1. CoIrTiSc (space group F-43m, cubic), substitutional Nb impurity at the Ti site (Nb_{Ti}), sublattice concentration 1/8: DFT-r2SCAN substitution energy 0.85 eV
2. CuPt2Ti (100) (space group I4/mmm, tetragonal), 7.8 Å slab: DFT-r2SCAN D(E) averaged from about 0.2 eV below to about 0.2 eV above E_F 1.014 states/eV per atom
3. Mg2AuAl (space group Fmmm): PET-MAD-S 1.6 (machine-learned potential) formation energy referenced to the I4/mmm phases of Mg3Al and Au3Al -243.4 meV per atom
4. GaNbHf2, (110) film, ≈7 Å thick, Ga → Al substitution at the outermost Ga sites: v2-sregTM E_vac − E_F 4.54 eV
5. Al4GaP2As3 (space group I-4m2, tetragonal): r2SCAN+rVV10 (remark: doubtful: it includes the strain energy of another functional's geometry) formation energy -0.61 eV atom⁻¹
6. Al4NP2Sb (space group Pmm2): DFT-PBEsol D(E) averaged from about 0.4 eV below to about 0.4 eV above E_F 0.133 states/eV per atom
7. Ta5WMo6 (space group Immm), (001) surface, 20.3 Å film: HISS E_vac − E_F 4.77 eV
8. PtRh2Mg (space group P4/mmm, tetragonal), neutral vacancy on the Rh sublattice (V_{Rh}), 32 atoms per supercell, pure elements as reference: PET-OMAD-S (machine-learned potential) energy of formation 1.29 eV
9. Mo3W2N5 (space group P-6m2, hexagonal), substitutional P impurity at the N site (P_{N}) (site 1 of 3), with 20% phosphorus: DFT (LDA) D(E) averaged from about 0.4 eV below to about 0.4 eV above E_F 0.590 states/eV per atom
10. AlCuW (0001) (space group P3112, trigonal), 8.5 Å slab: DFT-PBEsol E_vac − E_F 4.57 eV
11. Hf3ZrPd2 (space group P4mm), (110) surface, 6.9 Å film: optB88-vdW (remark: doubtful: it includes the strain energy of another functional's geometry) surface energy γ 2.13 J/m2
12. Sr2AsBr (space group I41/amd): SevenNet-0 (machine-learned potential) average volume per atom 33.1 A^3/atom